Computed values

We ran r2SCAN+rVV10 on PdSnSe$_2$ (Pmn2$_1$) and found that its compression modulus is 83 GPa.

We ran r²SCAN on Sr$_2$FeO$_4$ (I4/mmm) (remark: the magnetic order is undecided) and found that its net spin moment is 0.55 μ_B/atom.

When Cu on Cd's site in Ag2CdSiSe3S (Cm) is calculated with the study of a defect (r2SCAN+rVV10, against HSE06's band edges, with one trapped carrier's self-interaction removed), the E$_{form}$ (mid-gap Fermi level, growth conditions favoring the defect) is 0.13 eV and the E$_{form}$ (lowest-energy defect site, midgap E$_F$, growth conditions favouring the defect) is 0.13 eV.

We ran r²SCAN on cubic SrTiO$_3$ (Pm-3m) and found that its crystal density is 5.11 g/cm^3, its energy above the convex hull of competing phases is -46 meV per atom and its cohesive energy of the solid is 6.45 eV/atom. Measurements on SrTiO3 (Pm-3m) find a density of 5110 kg/m³, or 5.11 g/cm³ (298 K).

When Ba$_{16}$ZnSc$_7$Mo$_8$O$_{48}$ (I4mm) is calculated with r2SCAN+U, the formation energy from the elements is -3.05 eV/atom.

When Zr$_{16}$AlSi$_7$ (I422) is calculated with r²SCAN, the crystal density is 5.94 g/cm^3, the energy above the convex hull of competing phases is 5 meV per atom, the cohesive energy of the solid is 6.07 eV/atom and the DOS(E$_F$) is 0.50 per eV per atom.

When δ-Ni$_2$Si is calculated with r²SCAN, the crystal density is 7.57 g/cm^3, the energy above the convex hull of competing phases is -43 meV per atom, the cohesive energy of the solid is 5.17 eV/atom and the DOS(E$_F$) is 0.47 per eV per atom. In the lab, it shows a density of 7.405 g/cm³ (X-ray).

When the (221) surface of Ag2CdSiTe3Se (Cm) is calculated with r2SCAN+rVV10 (remark: a learned potential puts a cut that couldn't be used 0.08 J/m² lower), the semilocal EA is 4.43 eV and the ionization potential (semilocal DFT) is 5.21 eV.

We ran r²SCAN on Ti16Fe15Bi (Fm-3m) and found that its compression modulus is 112 GPa.

When a neutral Te vacancy in Li2MgGeTe4 (I-42m) is calculated with r²SCAN, the vacancy-induced change in total magnetic moment is 0.00 μB.

When Hf$_6$NiSb$_2$ (P-62m) is calculated with r²SCAN, the shear modulus of elasticity is 78 GPa and the E-modulus is 195 GPa.

We ran r²SCAN on a (10-10)-oriented MAX-phase Nb$_2$GaC surface and found that its r²SCAN adsorption energy of F is -1.875 eV.